DFT results

| compound | symmetry | functional | result |
|---|---|---|---|
| Fr2NaBi | P63/mmc | HSE | calculated band gap 0.28 eV |
| AuInF6 | P4_12_12 | r2SCAN shifted to the HSE06 gap | static index of refraction (electronic only) 1.66; ε_∞ 2.74; 589 nm refractive index 1.68; long-wavelength birefringence 0.079; birefringence at a wavelength of 589 nm 0.087; V-number 41 |
| TlYMnSe3 | Cmcm | r2SCAN+rVV10 | cell volume per atom 26.9 Å³ per atom |
| Sc2RhSn | P4/mmm | r²SCAN | partial DOS of Sc 3d states at E_F per eV and Sc atom 0.60; partial DOS of Rh 4d states at E_F per eV and Rh atom 0.36; partial DOS of Sn 5s states at E_F per eV and Sn atom 0.033; partial DOS of Sn 5p states at E_F per eV and Sn atom 0.21 |
| Rb4RhO4 | I4/m | r²SCAN | magnetic ordering temperature in the mean-field approximation 35 K; Θ_CW -31 K |
| MnPd15Zn4 | P4/mmm | r²SCAN | ρλ figure of merit along the worst transport axis 10.3 ×10⁻¹⁶ Ω m²; spin polarization of the current 12 % |
| AgCu2PS4 | Pmn2_1 | HSE | calculated band gap 2.43 eV |
| LuHfH4 | P4/mmm | r²SCAN | free-carrier plasma energy without interband screening 3.94 eV; lowest bare plasma energy over all polarisations 2.38 eV; lowest bulk plasmon energy 19.22 eV; α_s (opaque sample) 52 %; fraction of daylight transmitted by a 10-nm-thick film 40 %; energy width ΔE of the hyperbolic window 0.08 eV |
| K2Ce(PO4)2 | I4_1/amd | r²SCAN | Pugh ratio (K/G) 3.26; longitudinal sound velocity v_L 5.67 km s⁻¹; v_t 2.65 km s⁻¹; average sound speed v_avg 2.98 km s⁻¹; Debye temperature (Θ_D) 352 K; minimum phonon thermal conductivity 0.96 W/(m·K) |
| P4O6S4 | I-4c2 | r2SCAN+rVV10 | elastic modulus c11 19.1 GPa; elastic modulus c12 5.9 GPa; elastic modulus c13 5.6 GPa; elastic modulus c33 19.0 GPa; elastic modulus c44 5.4 GPa; elastic modulus c66 8.8 GPa |
| RbSrAsS4 | P2_1/m | r2SCAN+rVV10 | normalized first moment of the occupied S 3p projected density of states about the VBM -1.63 eV |
| silver chromium diselenide | P-3m1 | r²SCAN | NN Cr–Se separation 2.57 Å; NN Ag–Se separation 2.87 Å |
| Ca2Pd4ZnSb3 | P-4m2 | r²SCAN | formation enthalpy -0.76 eV per atom |
| PbMgF6 | R-3 | r²SCAN | V_zz(F) 14.4 ×10²¹ V/m²; asymmetry parameter η of the F EFG tensor 0.15 |
| Ta6NiAu | Pm-3 | r²SCAN | density of states at the Fermi level 1.42 per eV per atom |
| RbBiTeSe | R3m | r2SCAN+rVV10 | cell volume per atom 34.9 Å³ per atom |